Crystal, Symmetry, System, Theory, Remark, Result
orthorhombic O3SnSr, Pnma, Al replacing Sn, r²SCAN with HSE06 band edges, further charges may be stable, E(0/-) - E_VBM 1.11 eV; E_CBM - E(0/-) 2.42 eV
sinoite (N2OSi2), -, complex of a vacant N site and an O-on-N antisite, HSE06, O_N–v_N(+4) can rearrange into a lower defect; O_N–v_N(+4) may not be converged; at or just beyond a band edge in HSE06, E(4+/2+) - E_VBM -0.20 eV; E_CBM - E(4+/2+) 6.80 eV
ilmenite MgO3Sn, -, Al replacing Sn, r²SCAN with HSE06 band edges, further charges may be stable, E(0/-) - E_VBM 1.82 eV; E_CBM - E(0/-) 2.69 eV
S3ScY, Pnma, "(001) surface plane, terminated by 2 S, with S beneath, from the bulk band edges", HSE06, -, electron affinity χ 3.8 eV
In2TiO5, Pnma, "(101) surface, ending in TiO2 over InO", r2SCAN, -, out-of-plane displacement of outer titanium atoms (positive away from the slab centre) -0.08 Å
C3H5LiO4, P21/c, "(10-2) surface, ending in half a plane of H over LiO, from the bulk band edges", HSE06, -, ionization energy 7.4 eV
O9SrV4, P4/n, "(001) surface plane, Sr-terminated, with 4 O and 4 V beneath, from the bulk band edges", HSE06, -, ionization energy 4.7 eV
C7H3NO4Pb, P21/c, "(011) surface, ending in H (out of C2O2H3) over H (out of ONH), C, half a plane of C, PbO, ON (out of ONH), Pb, C2O2H2 (out of C2O2H3) and OH, from the bulk band edges", r²SCAN+rVV10, -, electron affinity χ 3.1 eV